Calculated properties

Pt7Sn8TcS8 (P1); r²SCAN; modulus of rigidity (G) 61 GPa; Young's modulus E 157 GPa
Zn<sub>8</sub>NiTa<sub>15</sub>N<sub>32</sub> (zinc nickel tantalum nitride) (C2); r²SCAN; modulus of rigidity (G) 90 GPa; Young's modulus E 234 GPa
Zn<sub>2</sub>GaV<sub>3</sub>O<sub>11</sub> (zinc gallium vanadium oxide) (P-1); r²SCAN; modulus of rigidity (G) 42 GPa; Young's modulus E 114 GPa
Ti-Zn-In compound Ti<sub>3</sub>Zn<sub>2</sub>In<sub>2</sub> (Cmmm); r²SCAN; modulus of rigidity (G) 67 GPa; Young's modulus E 166 GPa